{"compound": "Rh", "space_group": "Fm-3m", "system": "randomly placed P atoms on Rh sites, 12.0 per 100 lattice sites, atoms at rest, averaged over directions", "method": "LDA + Kubo-Greenwood on PBEsol geometries", "remark": "not checked against measurements; many defects may have changed form on relaxing", "ρ_0 [μΩ·cm]": 54.0, "specific residual resistivity of the defects ρ_0/c [μΩ cm per % of sites]": 4.5}
{"compound": "atomic boron occupying a subsurface interstice of cobalt/silicon-terminated CoSi(100)", "system": "B coverage of 1.3 atoms/nm², most favorable site 2.15 to 4.3 Å beneath the surface", "method": "RPBE on rescaled rev-vdW-DF2 geometries", "remark": "the same calculation in rev-vdW-DF2 missed its lab check on pure metals; the clean slab may be magnetic; metastable, as a structure with a displaced host atom lies lower", "boron absorption energy (gas reference: BH₃ minus 3/2 H₂, negative for exothermic uptake) [eV]": 1.33}